DFT results

Within PBE0-D3(BJ)/SMD//B3LYP-D4, the aqueous cleavage of the Si-O bond of Si(OH)3-OC(O)CH3 (a cluster model of deposited SiO2) by HF (3 further explicit waters, etchant at 1 mol/L, associative path) (remark: this method missed its lab check; in ωB97M-V/SMD it lies below a neighboring minimum, so is no barrier from that side) is found to have a Gibbs energy of the third transition state relative to the separated reactants (Si-O breaks and H transfer, 25 °C) of 3.5 kJ/mol.
Within rev-vdW-DF2, the reaction AlH2(iPr-amd)* → AlH2* + iPr-amd* on Al-terminated Ni2Al3(10-11) (iPr-amd: N,N'-diisopropylacetamidinate) (remark: this method missed its lab check) is found to have an activation barrier from the adsorbed reactant of 0.97 eV and an energy of the transition state relative to the gas-phase reactant of -1.16 eV.